Calculated properties

According to r2SCAN+rVV10, a loss peak (mostly the Si-H stretch of SiH bonded to three Si) in the infrared difference spectrum (after less before, reacting groups only, field normal to the surface, 20 cm-1 line width) of the step Si-H* + HfBr4 → Si-HfBr3* + HBr on hydrogen-terminated silicon (100)-(2×1) with one hydrogen atom at each end of every dimer (1.2 nm² surface cell) (remark: the product may have lower forms) has a vibrational frequency in the harmonic approximation of 2157 cm^-1. According to r2SCAN+rVV10, the band of the Si-O stretch of OH bonded to Hf and Si (mixed with the motion of the slab's own bonds; one mode per cell) at the reacting site after the step O-HfCl3* + H2S → O-HfCl2(SH)* + HCl (earlier: HfCl4 binds at O-H and loses Cl as HCl) on SiO2(101) (α-cristobalite, 4.9 single silanols/nm²) (1.6 nm² surface cell) (remark: such values missed their lab check in r2SCAN+rVV10; the product may have lower forms) has a vibrational frequency in the harmonic approximation of 824 cm^-1 and an ω_harm (D in place of H) of 799 cm^-1. According to r2SCAN+rVV10, the band of the bend of CH bonded to two C (mixed with the bend of NH bonded to C and Hf; C-C stretch of CH bonded to two C; the 3rd highest in wavenumber of 9 such; one mode per cell) at the reacting site after the step OH* + aniline → NHPh* + H2O on OH-covered monoclinic HfO2(-111) (2.3 terminal OH nm⁻², 2.3 bridging OH nm⁻²) (1.3 nm² surface cell) (remark: such values missed their lab check in r2SCAN+rVV10; the product may have lower forms) has a vibrational frequency in the harmonic approximation of 1343 cm^-1 and an ω_harm (D in place of H) of 1061 cm^-1. According to r2SCAN+rVV10, the band of the Mo-N stretch of N bonded to Mo and Si (mixed with the Si-N stretch of N bonded to Mo and Si; one mode per cell) at the reacting site after the step N-MoCl4* + NH3 → N-MoCl3(NH2)* + HCl (earlier: MoCl5 binds at N-H and loses Cl as HCl; one surface proton had also moved) on β-Si3N4(0001) (NH2: 6.0 nm⁻², NH: 6.0 nm⁻²) (1.5 nm² surface cell) (remark: such values missed their lab check in r2SCAN+rVV10; the product may have lower forms) has a vibrational frequency in the harmonic approximation of 1076 cm^-1 and an ω_harm (D in place of H) of 1093 cm^-1. According to PBEsol at r2SCAN's lattice, an interstitial H atom paired with Ga at the Al position (H_i–Ga_Al) in alpha-aluminium oxide (charge -1, C3 symmetry, local vibrational mode: the 2nd highest of 2, a bend or wag of H across its bonds to Ga and Al, 2-fold degenerate) has a vibrational frequency in the harmonic approximation of 1228 cm^-1. According to r2SCAN+rVV10, the band of the C-C stretch of CH bonded to two C and Ru (mixed with the bend of CH bonded to two C and Ru; the 4th highest in wavenumber of 4 such; one mode per cell) at the reacting site after the step aniline → NHPh* + H* (aniline dissociates at a bond to H) on Ru(0001) (clean) (1.0 nm² surface cell) (remark: such values missed their lab check in r2SCAN+rVV10; the product may have lower forms) has a vibrational frequency in the harmonic approximation of 939 cm^-1. According to PBEsol at r2SCAN's lattice, interstitial N paired with S at the N position (N_i–S_N) in gallium(III) nitride (GaN) (charge 0, Cs symmetry, local vibrational mode: the 2nd highest of 4) has a vibrational frequency in the harmonic approximation of 794 cm^-1. At the r2SCAN+rVV10 level, the band of the symmetric Si-H stretch of SiH2 bonded to Ge and Si (one mode per cell) at the reacting site after the step Si2H6(g) → Si2H5* + H* (at neighbouring atoms of two dimers in one row (bare Ge and bare Ge)) on bare germanium (001) surface with a 2×1 reconstruction (2.6 nm² surface cell) (remark: the product may have lower forms) shows a vibrational frequency in the harmonic approximation of 2184 cm^-1, an anharmonic vibrational frequency in the Morse approximation of 2106 cm^-1 and an ω_harm (D in place of H) of 1563 cm^-1. At the rev-vdW-DF2 level, the band of the bend of CH bonded to three Si (mixed with the antisymmetric Si-C stretch of CH bonded to three Si; 11 modes per cell) on H-terminated 4H-SiC(000-1) (one H per surface C atom) (1.0 nm² surface cell) shows a mean harmonic wavenumber weighted by IR intensity of 867 cm^-1. At the PBEsol level, the band of the N-C stretch of CH3 bonded to N (mixed with the N-C stretch of CH2 bonded to C and N; skeletal bend at Hf bonded to five N; the highest in wavenumber of 3 such; one mode per cell) at the reacting site after the step N-H* + Hf(NEtMe)4 → N-Hf(NEtMe)3* + HNEtMe on AlN(10-10) surface with each top-layer Al capped by one NH2 and each top-layer N by one H (0.9 nm² surface cell) (remark: the product may have lower forms) shows a vibrational frequency in the harmonic approximation of 1141 cm^-1.